r2SCAN meta-GGA gives interstitial B at the coincidence interface of B20 CoSi(001) with Ta-terminated WC-type TaN(0001) (lowest-energy site, one solute atom per 1.54 nm², 8:21 surface unit cell match, twist angle 0°, TaN strain -0.5% and -1.5%) (remark: an idealized interface, with no sites tried inside the TaN; r2SCAN probably overstates its magnetism; the host has moments that may be an artifact; the interface was relaxed in a higher electronic state) a shortest B-Si distance from the solute of 1.94 Å, a shortest B-Co distance from the solute of 2.08 Å, a shortest B-Ta distance from the solute of 2.21 Å, a Bader charge of the B solute of -1.69 e and a Voronoi volume of the B solute of 9.2 Å³.